Compound; Space group; System; Theory; Result
C5Ge2Si5Sn2; R3m; -; rMS-RPBEl; DOS within ~0.4 eV of EF 0.123 states/eV per atom
ClMnO3; Cmc2_1; under 4 GPa pressure; HSE06+D3; calculated band-gap energy 2.9 eV